Computed values

Within LDA, SnMoSe4 in Cm is found to have a near-Fermi-level density of states (DOS, window half-width ≈ 0.4 eV) of 0.501 states/eV per atom.

Within r²SCAN, the (0 1 0) facet of Ag3 Al2 Au8 in Cmmm (22.4 Å thick film) is found to have a γ_surf of 1.1 J/m^2.